{"compound": "BiGaSe", "space_group": "P21/m", "method": "r2SCAN+rVV10", "calculated band gap [eV]": 0.63}